* hexagonal ordered MoS0.5Se1.5 [P-6m2]: PBE+D3(BJ) formation enthalpy -0.75 eV per atom
* 4H-ZnS, ε_biax = +1.6% in the (0001) plane, all other strains zero: RPBE calculated minimum direct energy gap 2.283 eV; vs experiment: unstrained ZnS (4H, P63mc): band gap = 3.85 eV
* AlPO4 [P3121], on the lattice of FePO4: PBE (remark: doubtful) directional harmonic mean hole mass ⟨1/m_h*⟩⁻¹ 3.332 m0
* cubic Sr2TiMnO6 [Fm-3m]: LDA cell volume per atom 10.9 Å^3/atom
* monoclinic ZrTiN2O [Cm], 5 GPa: PBE directional harmonic mean hole mass ⟨1/m_h*⟩⁻¹ 0.858 m0
* tetragonal ordered MgS0.8Te0.2 [I4/m]: PBE0@PBE calculated band gap 3.68 eV
* LiAlCl4, two-dimensional (2D) nanosheet, cell parameters taken from LiGaCl4: PBE average nearest-neighbour interatomic distance 2.362 Å, separation of the outermost nuclei along the surface normal 2.713 Å, average of the 6 shortest interatomic distances from the Al site 2.376 Å
* orthorhombic Ta3Mo2C5 [Immm]: LDA average DOS within approximately ±0.2 eV of the Fermi level 0.454 states/eV per atom
* cubic ordered InAs0.75P0.25 [P-43m]: PET-OMat-S+D3(BJ) (machine-learned potential) (remark: without LO-TO splitting) highest phonon wavenumber at q = 0 (without LO–TO splitting) 294 1/cm
* monoclinic RuCoSi2 [P2_1]: rev-vdW-DF2 net magnetic moment μ 0.16 Bohr magnetons per atom
* orthorhombic CuGaCl4 [Cmmm], 6 GPa: PBEsol (remark: doubtful) m_e* 0.33 m0
* cubic LiPtCdGa [F-43m]: PBE average DOS within approximately ±0.2 eV of the Fermi level 0.304 states/eV per atom, mean carrier speed at the Fermi energy 10.58 10⁵ m/s
* trigonal Be2BiBr [P3m1]: LDA cell volume per atom 21.9 Å^3/atom
* monoclinic Ge2Si [C2/m]: PBEsol shortest center-to-vertex distance in the Si coordination polyhedron 2.350 Å, longest center-to-vertex distance in the Si coordination polyhedron 2.413 Å
* ScGa2AlN4 [P3m1], at 16 GPa: HSE06 calculated band gap 4.17 eV
* tetragonal CdSn2ZnO4 [P4mm]: PBE+D3(BJ) a-axis length 3.991 Å, cell parameter along the c axis 16.25 Å, ρ 6.147 g/cc, average nearest-neighbour interatomic distance 2.173 Å, shortest center-to-vertex distance in the Cd coordination polyhedron 2.177 Å, longest center-to-vertex distance in the Cd coordination polyhedron 2.185 Å
* cubic TiTaMoAl [F-43m]: PBEsol cell volume per atom 16.0 Å^3/atom
* rhombohedral Mg2TiSiO6 [R3], [11-20] axis strained uniaxially by +2.4%: PET-OMat-S (machine-learned potential) cell volume per atom 9.7 Å^3/atom
* hcp Re, [1-100] axis strained uniaxially by +0.8%: PBE (remark: doubtful) min. optical phonon freq. at Γ (imag. as negative) 87.03 1/cm
* orthorhombic CsCdI2Br [Pmmm], [010] axis strained uniaxially by -1.2%: LDA cell volume per atom 36.2 Å^3/atom
* ilmenite-type MnSnO3, ε_biax = +3% in the (0001) plane, all other strains zero: HSE06 (remark: doubtful: the step to a band edge, which was taken from another method's bands, may not hold here) calculated band gap 2.03 eV
* zinc-blende InAs [F-43m]: PBE0 calculated minimum direct energy gap 0.754 eV; vs experiment: band gap = 0.36 eV (sphalerite, at Γ)
* Hf3VSe8, two-dimensional (2D) nanosheet, -1.6% equibiaxial in-plane strain: PBEsol (remark: doubtful: the average over energy may be far from the value at the Fermi level itself, and can even change the other way) average DOS within approximately ±0.2 eV of the Fermi level 0.436 states/eV per atom
* Sr2HfSnO6 [C2/m], at 8 GPa: PBEsol (remark: without LO-TO splitting) highest phonon wavenumber at q = 0 (without LO–TO splitting) 834 1/cm
* hexagonal CsTiBr3 [P6_3/mmc]: PBEsol (remark: doubtful: the k-mesh, or the interpolation on it, may be too coarse) net magnetic moment μ 0.28 Bohr magnetons per atom
* HfZrTiSiO8 [I-4m2], +1.6% biaxial strain in the (001) plane, other dimensions held: PBE (remark: doubtful) E_strain 7.194 meV per atom
* 4H-SiC [P6_3mc], under biaxial strain of -1.5% in the (0001) plane: TASK directional harmonic mean hole mass ⟨1/m_h*⟩⁻¹ 0.728 m0; vs experiment: unstrained SiC (4H, P63mc): hole mass = 1 m_e (density-of-states)
* rhombohedral PbSiAs2 [R3m]: PBE+D3(BJ) cell volume per atom 28.4 Å^3/atom
* monoclinic Mg3CdZn2O6 [Cm], under biaxial strain of -1% in the (001) plane: PBE0@PBE calculated minimum direct energy gap 3.649 eV
* TiS2, two-dimensional (2D) nanosheet: PBEsol work function Φ 5.74 eV
* trigonal TiSiC2 [P3m1], P3m1-ordered, unlike-pair fraction 12%: PBE ρ 3.516 g/cc, average nearest-neighbour interatomic distance 1.947 Å, a-axis length 3.207 Å, cell parameter along the c axis 21.21 Å
* zinc-blende Sn0.5Ge0.5: PBEsol bulk modulus B_0 52 GPa